* rock-salt TaC (space group Fm-3m), neutral Ta vacancy, 32-atom cell: LAK mean density of states in a window of roughly ±0.4 eV centred on E<sub>F</sub> 0.298 states/eV per atom
* Ni<sub>6</sub>CoMn (space group P4/mmm), neutral N interstitial defect, 32-site supercell: r²SCAN mean density of states in a window of roughly ±0.4 eV centred on E<sub>F</sub> 0.811 states/eV per atom, DOS spin polarization near E<sub>F</sub> -59.47 %, total spin magnetic moment of the cell 37.2 Bohr magnetons, maximum site-projected spin moment 3.593 Bohr magnetons
* BiPb<sub>2</sub>SbS<sub>6</sub> (space group C2/m): r²SCAN mean density of states in a window of roughly ±0.4 eV centred on E<sub>F</sub> 0.215 states/eV per atom
* Heusler SnFe<sub>2</sub>Ti: GGA-PBE mean density of states in a window of roughly ±0.4 eV centred on E<sub>F</sub> 0.361 states/eV per atom
* MoN (space group P6<sub>3</sub>/mmc): LDA mean density of states in a window of roughly ±0.4 eV centred on E<sub>F</sub> 0.396 states/eV per atom
* WZrSe<sub>2</sub>Te<sub>2</sub> (space group P3m1): r²SCAN+rVV10 mean density of states in a window of roughly ±0.4 eV centred on E<sub>F</sub> 0.391 states/eV per atom
* RuCo<sub>3</sub>Si<sub>4</sub> (space group R3): GGA-PBEsol (remark: doubtful) mean density of states in a window of roughly ±0.4 eV centred on E<sub>F</sub> 0.514 states/eV per atom, DOS spin polarization near E<sub>F</sub> -23.18 %
* GeSi<sub>2</sub>C<sub>2</sub>Sn (space group P3m1), neutral C-site vacancy (next to 4 Si), 24-site supercell: r²SCAN mean density of states in a window of roughly ±0.4 eV centred on E<sub>F</sub> 0.168 states/eV per atom
* NiAs-type CrTe, I atom occupying a Te lattice site, x_I = 16.7%: r²SCAN mean density of states in a window of roughly ±0.4 eV centred on E<sub>F</sub> 0.437 states/eV per atom, DOS spin polarization near E<sub>F</sub> 66.19 %, total spin magnetic moment of the cell 24.62 Bohr magnetons, maximum site-projected spin moment 3.592 Bohr magnetons
* Nb<sub>2</sub>ZrBa<sub>3</sub>O<sub>9</sub> (space group P-3m1): GGA-PBEsol mean density of states in a window of roughly ±0.4 eV centred on E<sub>F</sub> 0.224 states/eV per atom
* SbTe<sub>2</sub>I (space group Pmma): GGA-PBEsol (remark: doubtful) mean density of states in a window of roughly ±0.4 eV centred on E<sub>F</sub> 0.306 states/eV per atom
* fcc Ir (space group Fm-3m): GGA-PBE mean density of states in a window of roughly ±0.4 eV centred on E<sub>F</sub> 0.999 states/eV per atom